Calculated properties

tetragonal Bi2Ni4Sb2Ti3 in I-42m, n-type carriers by HSE06 + SOC -> 300 K Seebeck coefficient when doped to 1e+18 carriers per cubic centimeter -540 uV/K, 300 K Seebeck coefficient when doped to 1e+19 carriers per cubic centimeter -345 uV/K, 300 K Seebeck coefficient when doped to 1e+20 carriers per cubic centimeter -171 uV/K, 300 K Seebeck coefficient when doped to 1e+21 carriers per cubic centimeter -56 uV/K
Sr2C3 in Fdd2, holes by HSE06 + SOC -> 300 K Seebeck coefficient when doped to 1e+18 carriers per cubic centimeter 560 uV/K, 300 K Seebeck coefficient when doped to 1e+19 carriers per cubic centimeter 364 uV/K, 300 K Seebeck coefficient when doped to 1e+20 carriers per cubic centimeter 183 uV/K, 300 K Seebeck coefficient when doped to 1e+21 carriers per cubic centimeter 59 uV/K
rhombohedral HfMgO3 in R-3, n-type carriers by r2SCAN + SOC -> 300 K Seebeck coefficient when doped to 1e+18 carriers per cubic centimeter -784 uV/K, 300 K Seebeck coefficient when doped to 1e+19 carriers per cubic centimeter -586 uV/K, 300 K Seebeck coefficient when doped to 1e+20 carriers per cubic centimeter -388 uV/K, 300 K Seebeck coefficient when doped to 1e+21 carriers per cubic centimeter -190 uV/K
orthorhombic Ca3In2P4 in Pnnm, n-type carriers by r2SCAN + SOC -> 300 K Seebeck coefficient when doped to 1e+18 carriers per cubic centimeter -470 uV/K, 300 K Seebeck coefficient when doped to 1e+19 carriers per cubic centimeter -277 uV/K, 300 K Seebeck coefficient when doped to 1e+20 carriers per cubic centimeter -116 uV/K, 300 K Seebeck coefficient when doped to 1e+21 carriers per cubic centimeter -19 uV/K
alumotantite (AlO4Ta), p-type transport by HSE06 + SOC -> 300 K Seebeck coefficient when doped to 1e+18 carriers per cubic centimeter 664 uV/K, 300 K Seebeck coefficient when doped to 1e+19 carriers per cubic centimeter 466 uV/K, 300 K Seebeck coefficient when doped to 1e+20 carriers per cubic centimeter 271 uV/K, 300 K Seebeck coefficient when doped to 1e+21 carriers per cubic centimeter 105 uV/K
tetragonal HfPd4Sb4Zr2 in I-42m, n-type carriers by HSE06 + SOC -> 300 K Seebeck coefficient when doped to 1e+18 carriers per cubic centimeter -356 uV/K, 300 K Seebeck coefficient when doped to 1e+19 carriers per cubic centimeter -175 uV/K, 300 K Seebeck coefficient when doped to 1e+20 carriers per cubic centimeter -104 uV/K, 300 K Seebeck coefficient when doped to 1e+21 carriers per cubic centimeter -50 uV/K
hexagonal F3Y in P6_3/m, p-type transport by HSE06 + SOC -> 300 K Seebeck coefficient when doped to 1e+18 carriers per cubic centimeter 703 uV/K, 300 K Seebeck coefficient when doped to 1e+19 carriers per cubic centimeter 505 uV/K, 300 K Seebeck coefficient when doped to 1e+20 carriers per cubic centimeter 308 uV/K, 300 K Seebeck coefficient when doped to 1e+21 carriers per cubic centimeter 121 uV/K
Sr6BiAl(BO3)6 in R-3, electrons by HSE06 + SOC (remark: The electrons are so heavy that they may hop rather than move in bands, which the calculation assumes) -> 300 K Seebeck coefficient when doped to 1e+18 carriers per cubic centimeter -718 uV/K, 300 K Seebeck coefficient when doped to 1e+19 carriers per cubic centimeter -519 uV/K, 300 K Seebeck coefficient when doped to 1e+20 carriers per cubic centimeter -320 uV/K, 300 K Seebeck coefficient when doped to 1e+21 carriers per cubic centimeter -111 uV/K
CdBeS2 in I-42d, holes by r2SCAN + SOC -> 300 K Seebeck coefficient when doped to 1e+18 carriers per cubic centimeter 527 uV/K, 300 K Seebeck coefficient when doped to 1e+19 carriers per cubic centimeter 336 uV/K, 300 K Seebeck coefficient when doped to 1e+20 carriers per cubic centimeter 182 uV/K, 300 K Seebeck coefficient when doped to 1e+21 carriers per cubic centimeter 81 uV/K
monoclinic Al2BaP2 in P2_1/c, p-type transport by HSE06 + SOC -> 300 K Seebeck coefficient when doped to 1e+18 carriers per cubic centimeter 582 uV/K, 300 K Seebeck coefficient when doped to 1e+19 carriers per cubic centimeter 384 uV/K, 300 K Seebeck coefficient when doped to 1e+20 carriers per cubic centimeter 188 uV/K, 300 K Seebeck coefficient when doped to 1e+21 carriers per cubic centimeter 40 uV/K
tetragonal Br3NbO in P-42_1m, p-type transport by HSE06 + SOC -> 300 K Seebeck coefficient when doped to 1e+18 carriers per cubic centimeter 679 uV/K, 300 K Seebeck coefficient when doped to 1e+19 carriers per cubic centimeter 481 uV/K, 300 K Seebeck coefficient when doped to 1e+20 carriers per cubic centimeter 284 uV/K, 300 K Seebeck coefficient when doped to 1e+21 carriers per cubic centimeter 102 uV/K
orthorhombic BiMg2O6P in Cmcm, p-type transport by r2SCAN + SOC -> 300 K Seebeck coefficient when doped to 1e+18 carriers per cubic centimeter 733 uV/K, 300 K Seebeck coefficient when doped to 1e+19 carriers per cubic centimeter 535 uV/K, 300 K Seebeck coefficient when doped to 1e+20 carriers per cubic centimeter 338 uV/K, 300 K Seebeck coefficient when doped to 1e+21 carriers per cubic centimeter 153 uV/K
monoclinic HNa2O4P in P2_1/c, p-type transport by HSE06 + SOC (remark: The holes are so heavy that they may hop rather than move in bands, which the calculation assumes) -> 300 K Seebeck coefficient when doped to 1e+18 carriers per cubic centimeter 799 uV/K, 300 K Seebeck coefficient when doped to 1e+19 carriers per cubic centimeter 601 uV/K, 300 K Seebeck coefficient when doped to 1e+20 carriers per cubic centimeter 403 uV/K, 300 K Seebeck coefficient when doped to 1e+21 carriers per cubic centimeter 206 uV/K
BeSiP2 in I-42d, holes by HSE06 + SOC -> 300 K Seebeck coefficient when doped to 1e+18 carriers per cubic centimeter 538 uV/K, 300 K Seebeck coefficient when doped to 1e+19 carriers per cubic centimeter 342 uV/K, 300 K Seebeck coefficient when doped to 1e+20 carriers per cubic centimeter 166 uV/K, 300 K Seebeck coefficient when doped to 1e+21 carriers per cubic centimeter 46 uV/K
tetragonal Ga2SeSi in I-42d, n-type carriers by HSE06 + SOC -> 300 K Seebeck coefficient when doped to 1e+18 carriers per cubic centimeter -462 uV/K, 300 K Seebeck coefficient when doped to 1e+19 carriers per cubic centimeter -272 uV/K, 300 K Seebeck coefficient when doped to 1e+20 carriers per cubic centimeter -123 uV/K, 300 K Seebeck coefficient when doped to 1e+21 carriers per cubic centimeter -46 uV/K
tetragonal Cu4HfTe4 in I-42m, n-type carriers by r2SCAN + SOC (remark: The undoped crystal's own electrons and holes change the coefficient by 10 μV/K or more up to 10¹⁸ per cm³ at 900 K, and the second set's often at heavier doping and lower temperature too. Those values hang on the gap, and on giving electrons and holes the same relaxation time. r2SCAN usually makes a gap too narrow. HSE06 gives these bands a gap of 1.88 eV) -> 300 K Seebeck coefficient when doped to 1e+18 carriers per cubic centimeter -588 uV/K, 300 K Seebeck coefficient when doped to 1e+19 carriers per cubic centimeter -390 uV/K, 300 K Seebeck coefficient when doped to 1e+20 carriers per cubic centimeter -198 uV/K, 300 K Seebeck coefficient when doped to 1e+21 carriers per cubic centimeter -53 uV/K